First-principles data

[LDA] rock salt AlN with Ga on 16.7% of the cation sites and Lu on 16.7% of the cation sites, stress-free, one quasi-random Al32Ga8Lu8N48 cell (remark: not checked against measurements): lattice constant a = 4.184 Å
[r2SCAN] layered hexagonal phase of GaN containing lithium at 8.33% and zirconium at 16.7% of the cation sites, constrained to stay flat, zero stress, one Ga36Zr8Li4N48 special quasirandom structure (SQS) (remark: not checked against measurements): lattice constant a = 3.403 Å, lattice constant c = 4.661 Å
[LDA] layered hexagonal phase of GaN containing magnesium at 8.33% and silicon at 8.33% of the cation sites, constrained to stay flat, epitaxially strained to the (0001) plane of the wurtzite phase at 0% biaxial strain, single Ga40Mg4Si4N48 SQS (remark: not checked against measurements): lattice constant a = 3.146 Å, lattice constant c = 4.909 Å
[r2SCAN] polar orthorhombic (Pca21) ZrO2 with Sc on 6.25% of the cation sites and Cl on 3.12% of the anion sites, stress-free, one quasi-random Zr30Sc2O62Cl2 cell (remark: not checked against measurements): lattice constant a = 5.313 Å, lattice constant b = 5.097 Å, lattice constant c = 5.123 Å